DFT results

## Li-Pa-Pt compound LiPa2Pt3 in C2/m
DFT-r2SCAN results
average Bader volume of Li: 3.1 Å3
average Bader volume of Pa: 19.7 Å3
average Bader volume of Pt: 24.7 Å3

## Mg-Zn-In compound Mg5ZnIn in P4/mmm
DFT-r2SCAN results
per-atom electron population of the occupied Zn(3d) states: 10
occupied Zn 3d band centre relative to E_F: -7.63 eV
per-atom electron population of the occupied In(5s) states: 1.7
occupied In 5s band centre relative to E_F: -5.55 eV
per-atom electron population of the occupied In(5p) states: 3.6
occupied In 5p band centre relative to E_F: -2.54 eV

## C14H6Cl2F4N6 in P21/c
r2SCAN+rVV10 results
NN H–N separation: 1.03 Å
NN C–H separation: 1.08 Å
NN C–N separation: 1.29 Å
NN C–F separation: 1.33 Å
nearest-neighbour C–C distance: 1.38 Å
NN C–Cl separation: 1.71 Å

## K2SiSeS2 in C2/m
r2SCAN+rVV10 results
energy offset between the first and second valence bands: 0.07 eV

## Ca2Rh in I4/mmm
r2SCAN+rVV10 results
NN Ca–Rh separation: 2.94 Å

## ZrWCr in Imma
DFT-r2SCAN results
Cr spin moment magnitude (with SOC): 1.84 μB

## ordered Cs0.5Li0.5ZnH3 in C2/c
DFT-r2SCAN results
calculated E_g: 3.84 eV

## Sc-Co-Ir compound Sc4CoIr in C2/c
DFT-r2SCAN results
per-atom electron population of the occupied Sc(3d) states: 1.8
occupied Sc 3d band centre relative to E_F: -1.93 eV
per-atom electron population of the occupied Co(3d) states: 8.0
occupied Co 3d band centre relative to E_F: -1.85 eV
per-atom electron population of the occupied Ir(5d) states: 8.2
occupied Ir 5d band centre relative to E_F: -3.04 eV